Sm3Si6N11 (space group P4bm, #100) was studied in r2SCAN, where its crystal density equals 5.29 g/cc and its ΔE vs. competing phases equals -51 meV/atom.
KSr3Ta4O12 (1 0 0) (space group Im-3, #204) was studied in r2SCAN, where its surface energy equals 1.30 J/m2.
In experiments on Ge (Fd-3m), the surface energy is 1.06 J/m² ({111} implied). 4H-germanium (11-20) (space group P63/mmc, #194) was studied in r2SCAN, where its surface energy equals 1.11 J/m2.
Within r2SCAN, Tl2AgAuGe2Te6 (space group C2/c, #15) is found to have a modulus of rigidity (G) of 8 GPa and a Young's modulus of elasticity of 20 GPa.
Within G0W0@r2SCAN (with r2SCAN's spin-orbit coupling added), Be2GaVO6 (space group P-1, #2) is found to have a calculated minimum direct band gap (G0W0+SOC) of 3.51 eV and a calculated G₀W₀+SOC gap difference E_g(direct) − E_g(fundamental) of 0.11 eV.
Ca2Zr7O16 (space group R-3, #148) was studied in r2SCAN, where its modulus of rigidity (G) equals 92 GPa and its Young's modulus of elasticity equals 237 GPa.
Al2Ge2O7 (space group P2/m, #10) was studied in r2SCAN, where its r2SCAN-calculated ε_inf equals 3.41.
Cs3Fe2AuAl2H12 (1 -1 0) (space group P-1, #2) (ISPIN = 1) was studied in r2SCAN+rVV10, where its surface energy equals 0.27 J/m2.